crystal & space group & method & result \\
\hline
Cs2RbAu3As2 & R-3m & r2SCAN+rVV10 & E_f -0.55 eV atom⁻¹ \\
SrScSi4N7 & P63mc & r2SCAN & crystallographic density Dx 3.94 g/cm³; E_hull (compound itself excluded from the hull) -24 meV atom⁻¹; cohesive energy Ec 5.97 eV atom⁻¹ \\
FePt6Zn(112) surface & P4/mmm & r2SCAN & surface energy 1.72 J m-2 \\
BaCoN & Pnma & r2SCAN & E_f -0.55 eV atom⁻¹ \\